DFT results

At the ωB97X-D3(BJ) level, the gas-phase reaction Al(CH3CH(CH3)O)(CH3)2 + Si(O)(OSiH3)2 → Al(OSi(CH3)(OSiH3)2)(CH3CH(CH3)O)(CH3) (second reactant: a molecular model of a silanone, which is an Si=O; surface modeled: silica) (remark: the new group bends back onto the metal, which a surface may not allow) shows a d(Al–C) of the broken bond in the product of 4.52 angstrom, an Al-C Mayer BO (cleaved bond, product) of 0.00, a d(Al–O) of the new bond in the product of 1.71 angstrom, a Mayer bond index for the Al-O bond formed in the product of 1.07, a d(Si–C) of the new bond in the product of 1.84 angstrom and a Mayer bond index for the Si-C bond formed in the product of 1.22.

According to DFT-r2SCAN, an O atom (bonded to 3 In; 3.61 Å from the defect) at an O vacancy holding two H (charge +2; as one H on metal and a hydroxyl; the missing O was bonded to 4 In; nearest metals In at 2.1 Å, In at 2.2 Å, In at 2.7 Å, In at 3.1 Å and In at 3.5 Å) in a-InZnO (In:Zn = 2:1) (remark: not checked against measurements; a learned potential made the glass; without the cell's charged background, about 0.2 eV higher per unit of positive charge; with the core hole its sign may differ) has an initial-state oxygen 1s core-electron binding energy minus its mean value in the film without defects of -0.26 eV and a change in the atom's initial-state O 1s binding energy on introducing the defect of 0.20 eV.

At the LAK on r2SCAN geometries level, an O atom (neighbours Ga at 1.83 Å (which has 3 O), Ga at 1.85 Å (4 O), In at 2.46 Å (5 O); 2.86 Å from the defect) at an O vacancy (charge +1; the missing O was bonded to 2 In, 1 Ga and 1 Zn; nearest metals Ga at 2.1 Å, In at 2.1 Å, Zn at 2.6 Å, In at 2.6 Å and Zn at 3.5 Å) in underdense amorphous InGaZnO₄ of density 4.75 g/cm³ (remark: a learned potential made the glass; this form is never the stable one in HSE06) shows a site-projected s spin magnetisation (PAW sphere) of 0.007 electrons and a p-projected spin density integrated over the atomic PAW sphere of 0.080 electrons.

At the r2SCAN+rVV10 level, the reaction C4H7O* + H2O → butanal + OH* at a full inhibitor layer of butanal (bound by butanal → C4H7O* + ½ H2; 4.0 per nm²) on clean (110) surface of tungsten (1.48 nm² cell) (remark: this method missed its lab check on layers' densities and losses; other bonds change too) shows a ΔE_rxn (separated reactants → separated products) of 1.00 eV and an energy of desorption of the volatile product of 1.38 eV.